When the reaction Si-H + NH3 → Si-NH2 + H2 of one molecule with one Si-H bond in amorphous Si$_{52}$N$_{56}$H$_{16}$ (a model of Si-rich SiN:H at 13 at.% H concentration) (typical Si–H bond (1.49 Å), Si coordinated by 1 H + 2 N + 1 Si, leaving H bonded to 1 Si) is calculated with PBE0-D3(BJ) on r2SCAN+rVV10 geometries (remark: the glass is a bond-switching model; a higher saddle may lie on the way), the computed gap of the cell at Γ (at the transition state) is 3.90 eV.
When an O atom (neighbours Ga at 1.83 Å (which has 4 O), Ga at 1.87 Å (5 O), Ga at 2.01 Å (6 O)) in amorphous indium gallium zinc oxide with an atomic ratio of In:Ga:Zn = 1:4:1 (defect-free, melt-quenched sample 2, broadened by 1 eV, energy scale aligned to the experimental peak of ZnO) is calculated with r2SCAN with a full core hole (remark: not checked against measurements; a learned potential made the glass), the peak cross-section of the O K-edge absorption (1st of 2 peaks) is 1.40 Mb and the peak cross-section of the O K-edge absorption (2nd of 2 peaks) is 0.68 Mb.
We ran HSE06 on an extra iron atom in an interstitial position near the (001) Si/SiO$_2$ boundary (atomistic model 2) (1.5 Å into the Si from interface 1, bonded to 4 O at charge +2, bonded to 6 Si at charge -2) (remark: one site in one model; the defect moves or rebonds away from this site; its depth differs with its charge) and found that its net spin moment (charge state +2) is 4 μB, its length of the Fe atom's shortest bond, to O (charge state +2) is 2.081 Å, its intrinsic atomic orbital (IAO) charge of the Fe atom (charge state +2) is 1.43 e and its largest Hirshfeld spin of one atom, on Fe (charge state +2) is 3.72 μB.
When a single Y adatom on the W(100) surface is calculated with transition-state theory on r2SCAN+rVV10 (remark: this method missed its lab check on barriers; the program warned about an electronic state; the slab's magnetism may be an artefact), the rate per path of hopping in the easiest direction (25 °C) is 2.3 s⁻¹, the rate per path of hopping in the easiest direction (100 °C) is 620 s⁻¹, the rate per path of hopping in the easiest direction (250 °C) is 370000 s⁻¹ and the rate per path of hopping in the easiest direction (400 °C) is 1.3e+07 s⁻¹.
When C on O's site next to Ti on Hf's site in HfZrO4 (Pc) (an ordered alloy, in its lowest form at each charge) is calculated with HSE06 (remark: not checked against measurements), the change in formation energy at a hydrostatic volume change of -1.5% (charge -2, Fermi level at the valence band top) is 83 meV, the change in formation energy at a hydrostatic volume change of +1.5% (charge -2, Fermi level at the valence band top) is -91 meV, the change in formation energy at -2% biaxial strain in the (001) plane (charge -2, Fermi level at the valence band top) is 34 meV, the change in formation energy at +2% biaxial strain in the (001) plane (charge -2, Fermi level at the valence band top) is -145 meV, the change in formation energy at -1% strain under uniaxial stress along [100] (charge -2, Fermi level at the valence band top) is -26 meV and the change in formation energy at +1% strain under uniaxial stress along [100] (charge -2, Fermi level at the valence band top) is 12 meV.
When Ag on the In site in zinc-blende indium phosphide (F$\bar{4}$3m, cubic) (N↑ − N↓ equivalent to 2 μB at q = 0 and 1 μB at q = -1) is calculated with HISS, the mass-weighted displacement ΔQ between the charge states (0/-1) is 2.56 amu^½ Å and the largest displacement of an atom between the charge states (0/-1) is 0.07 Å.
We ran r2SCAN on cleavage fracture on a (10$\bar{1}$0) plane decorated with B_N substitutional defects in hexagonal tantalum nitride (P$\bar{6}$m2, hexagonal) (WC-type lattice, B density 2.95 nm⁻² or 1 in 4 primitive plane cells, charge-neutral cell, cut between atomic layers 1.70 Å apart, exposing N on one side and Ta on the other) (remark: not checked against measurements; r2SCAN probably overstates the clean faces' magnetism; the clean faces are a reconstruction, which may need heat to form) and found that its change in the relaxed work of separation per B atom (its segregation energy from the crystal to the new surface, negative if it embrittles) is -0.05 eV, its relative change in the relaxed work of separation (from the pure crystal's) is -0.6 % and its relaxed work of separation (both faces together) is 4.15 J/m².
We ran RPBE ΔSCF on r2SCAN+rVV10 geometries on an I atom (bonded to Co and Si of the surface) of reacted TiI4 (split into I3Ti (on Co and Si) and I (on Co and Si)) on clean Si-Co-Si trilayer-terminated CoSi$_2$(111) (adsorbed at an areal density of 0.91/nm²) (remark: not checked against measurements; other products may be lower) and found that its core-level I 3d5/2 binding-energy shift (relative to I bonded to Ti in gaseous titanium tetraiodide, after adding the adsorbate-free surface's work function) is -1.49 eV.
When the aqueous reaction HCl + Si(OH)3(OSc(OH)2(H2O)) → Si(OH)4 + ScCl(OH)2(H2O) (undissociated molecules at 1 mol/L in pure water, no explicit solvent) is calculated with ωB97M-V/C-PCM//B3LYP-D4 (remark: checked against only a few measurements), the Gibbs energy of reaction at 25 °C is -46.6 kJ/mol.
When a C atom (bonded to 3 H and C; one of 9 alike) of intact adsorbed Ta(NtBu)(NEt2)3 on amorphous Al$_2$O$_3$ surface with OH at an areal density of 7.2 nm⁻² (adsorbed at an areal density of 0.45/nm²) is calculated with PBEsol ΔSCF on r2SCAN+rVV10 geometries (remark: its lab check passed, but had no case like this; one small patch, and a learned potential made the glass; the surface is metastable, as it has a lower form; at best metastable, as a reacted form is lower), the core-level C 1s binding energy (from the vacuum level of the adsorbate-free surface, calibrated to one measured line) is 289.46 eV.
When the gas-phase dissociative electron attachment e⁻ + SiCl2(NMe2)2 → SiCl2(NMe2) + NMe2⁻ is calculated with CCSD(T)//ωB97X-D3(BJ) (remark: not checked against measurements), the thermochemical threshold energy at 0 K is 3.76 eV.
When the reactant complex of the gas-phase oxidative addition Cu(hfac) + CH3OH → CuH(CH3O)(hfac) (singlet; hfac: hexafluoroacetylacetonate) is calculated with PBE0-D3(BJ)//ωB97X-D3(BJ) (remark: not checked against measurements), the enthalpy at 298 K relative to the separated reactants is -86.9 kJ/mol.